Calculated properties

Q: What does DFT (PBEsol) give for Ti substituting for Cd in hexagonal CdS (5.56% Ti) (remark: doubtful: the moment doesn't fit the electron count, so bands are partly filled on this k-mesh)?
A: The net spin magnetisation per cell is 1.75 μ_B and the maximum atom-resolved spin moment is 1.212 μ_B.

Task: estimate the SevenNet-l3i5+D3(BJ) (machine-learned potential) result for ordered CaAgTeI0.75Cl0.25 (space group #8).
Answer: E_f -1.19 eV per atom